{"compound": "amorphous InGaZnO4 of low density (5.53 g/cm³)", "system": "In atom (with a share of the trapped electrons; neighbours O at 2.12, 2.18, 2.25 and 2.41 Å; nearest metal In at 2.84 Å; 1.97 Å from the defect) at an O vacancy holding one H (charge -1; as H on metal; the missing O was bonded to 4 In; nearest metals In at 1.9 Å, In at 2.0 Å, In at 2.5 Å, In at 2.7 Å and Ga at 3.6 Å)", "method": "LAK ΔSCF on r2SCAN geometries", "remark": "not checked against measurements; a learned potential made the glass; metals trap two of the electrons, and in HSE06 such forms are almost never as stable as charge +1; includes a lasting rearrangement of the glass; without the cell's charged background, about 0.2 eV higher per unit of positive charge", "In 3d core-level shift (CLS) from the mean In binding energy in the pristine film [eV]": -0.30}
{"compound": "interstitial H near the a-HfO2/a-SiO2 interface", "system": "4.0 Å into the amorphous SiO2 from interface 2, bonded to 1 O at charge +1, bonded to 1 Si at charge -1", "method": "TASK", "remark": "one site in one model; includes a wider rearrangement of the stack; its depth differs with its charge; the same calculation in HSE06 missed its lab check", "(+1/-1) charge transition level above the VBM of amorphous HfO2 [eV]": 3.10}
{"compound": "OH adsorbed on an α-cristobalite SiO2(101) slab carrying 4.9 Si-CH3 per nm²", "system": "coverage 0.61 per nm², reacted: its O on 1 Si, CH3 came loose from the slab, and in the surface 1 Si-C bond opened", "method": "rev-vdW-DF2//r2SCAN+rVV10", "remark": "not checked against measurements; other products may be lower", "reactive chemisorption energy, gas-phase reference (negative = exothermic) [eV]": -2.03}
{"compound": "NiAl", "space_group": "Pm-3m", "system": "step along [1-11] on the (110) surface, unreconstructed, one layer high, from the vicinal (3 2 -1) surface with terraces 5.8 Å wide, for the Al atom with 12 neighbours within 2.98 Å", "method": "GGA-PBEsol", "atomic shift from the bulk-truncated position perpendicular to the vicinal plane (positive toward the vacuum) [Å]": 0.14, "mean signed deviation of bond lengths from their bulk values [%]": 0.7}
{"compound": "clean Ge(001)-(2×1)", "system": "reaction BH3(g) → BH2* + H* (dissociative adsorption; BH2 goes to the Sn atom and H to the Ge atom) at the two atoms of one dimer (bare Ge and bare Sn), 2.56 nm² cell", "method": "RPBE//r2SCAN+rVV10", "remark": "not checked against measurements", "overall reaction energy, from the separated reactants to the product [eV]": -0.58}
{"compound": "Y2Ir3Si5", "space_group": "Ibam", "system": "r2SCAN structure, axes c < a < b", "method": "HSE06 + Boltzmann transport with a constant mean free path", "remark": "the same calculation in r2SCAN missed its lab check", "ordinary low-field Hall coefficient RH for B ∥ a at 295 K (negative for electrons) [×10⁻¹⁰ m³/C]": 4.52, "low-field Hall coefficient R0 for H ∥ b at T = 295 K [×10⁻¹⁰ m³/C]": -3.26, "ordinary Hall resistivity per unit field ρH/B at 295 K for weak B along c (negative for electron-like conduction) [×10⁻¹⁰ m³/C]": 5.80, "direction-averaged initial slope dρ_H/dB of the ordinary Hall resistivity at 295 K (negative if electron-like) [×10⁻¹⁰ m³/C]": 2.35}
{"compound": "unsupported (100) nanosheet comprising 6 cationic layers of antipolar Pbca-HfO2", "system": "indexed on a 10.0 × 5.2 × 5.0 Å cell, with 1 HCl taken up on each face per 26 Å² cell", "method": "LDA on r2SCAN+rVV10 geometries", "remark": "not checked against measurements", "specific surface energy (mean of both faces, relative to the crystal and free HCl at 0 K) [J/m2]": 0.8, "excess energy over the bulk monoclinic (P21/c) polymorph and free HCl molecules at 0 K [meV per cation]": 239.7, "energy of the parent bulk crystal relative to the bulk monoclinic (P21/c) phase [meV per cation]": 28.9, "adsorption energy per HCl relative to the bare film (negative if favorable) [eV]": -2.294}
{"compound": "CH3CHCH(ads) → CH2CHCH(ads) + H(ads) on IrAl(110) with mixed Al/Ir termination", "method": "RPBE//rev-vdW-DF2", "remark": "not checked against measurements", "ΔrE for separately adsorbed species [eV]": 0.19}
{"compound": "amorphous-phase Al2O3", "system": "one N2 molecule, at one cell's bottleneck, in a ring of 5 Al and 5 O atoms, centred 0.79 Å from the nearest atom of the undisturbed glass, closest contact N to Al 2.18 Å", "method": "transition-state theory on r2SCAN+rVV10", "remark": "not checked against measurements; a learned potential made the glass; bonds of the glass change; for the intact gas, which may also react with the glass; a lower path may be missing; uncertain by an order of magnitude or more; a real film may be far more permeable", "cell-specific log10 permeability (mol/(m s Pa), dilute gas, T = 25 °C)": -105.1, "cell-specific log10 permeability (mol/(m s Pa), dilute gas, T = 200 °C)": -72.0, "cell-specific log10 permeability (mol/(m s Pa), dilute gas, T = 400 °C)": -55.2}
{"compound": "restructured hexagonal La2O3(0001) surface, hydroxylated with OH groups, onto which 5.0 HF per nm² have been adsorbed", "system": "1.20 nm² cell", "method": "HSE06//r2SCAN+rVV10", "remark": "a rebuilt layer, which a real surface needn't reach", "change in vacuum level on surface modification, aligned to the potential in the slab interior [eV]": 0.75}
{"compound": "a-In–Ga–Zn–O with cation ratio In:Ga:Zn = 3:1:2", "system": "O atom (bonded to 4 In; 2.66 Å from the defect) at interstitial H (charge -1; as a hydroxyl; nearest metals In at 2.3 Å, In at 2.4 Å, In at 2.4 Å, In at 2.8 Å and In at 2.9 Å)", "method": "LAK on r2SCAN geometries", "remark": "such values missed their lab check; a learned potential made the glass; it may ionize in a larger cell; metals trap two of the electrons, and in HSE06 such forms are almost never as stable as charge +1", "¹⁷O quadrupolar coupling constant C_Q [MHz]": -2.57}
{"compound": "adsorbed I2 on bare Cu(111)", "system": "coverage 1.14 per nm², reacted: split into 2 × I (on Cu), 1 I-I bond opened", "method": "vdW-DF2", "shortest bond length between an I atom of the adsorbate and an Cu atom of the surface [Å]": 2.82}
{"compound": "HF/CoSi2(111) (Si-terminated)", "method": "rev-vdW-DF2", "F–H bond distance in the adsorbate [Å]": 0.95}
{"compound": "clean β-Si3N4(0001) surface", "system": "band of the C-H stretch of CH2 bonded to C and N (the highest in wavenumber of 3 such; 2 modes per cell) at the reacting site after the step Hf(NEtMe)4 → Hf(NEtMe)3* + NEtMe*, 1.5 nm² cell", "method": "rev-vdW-DF2", "remark": "the product may have lower forms", "mean length of the bonds involved in the stretch [Å]": 1.099}
{"compound": "TiSi2", "space_group": "Cmcm", "system": "off-center substitutional F at the Si site, the 4c Si site whose nearest neighbor is Si at 2.38 Å", "method": "LAK + defect scattering theory", "remark": "not checked against measurements", "average residual resistivity per at.% over crystal directions, dilute limit [μΩ cm per at.%]": 59.4}
{"compound": "Hf2Ge", "space_group": "I4/mcm", "system": "r2SCAN structure", "method": "r2SCAN meta-GGA", "average carrier speed at the Fermi level [×10⁵ m/s]": 5.67}